At the BEEF-vdW level, NiSiSr [#129] shows a formation energy from the elements of -0.47 eV per atom. At the PET-OMat-S (machine-learned potential) level, wurtzite CdS [P63mc] (-2% uniaxial strain along [0001]) shows a strain energy of 2.030 meV per atom and a σ_uniaxial (tensile > 0) of -1.206 GPa.